Formula & System & Method & Remark & Quadrupole coupling eQVzz/h of ⁶⁹Ga [MHz] & Field-gradient asymmetry η & Net spin on the atom (in its Voronoi cell) [electrons] & Net s spin on the atom (in its PAW sphere) [electrons] & Net p spin on the atom (in its PAW sphere) [electrons] \\
\hline
alpha-GaN & Mn replacing Ga neighboring a N vacancy, charge +2, spin 3/2, about Cs symmetry, nucleus: Ga with 4 N at 1.93 to 1.99 Å, 3.17 Å from the atom with the most spin, mean of 2 alike & HSE06 & may be spin-contaminated & 11.8 & 0.43 & 0.009 & 0.004 & 0.007 \\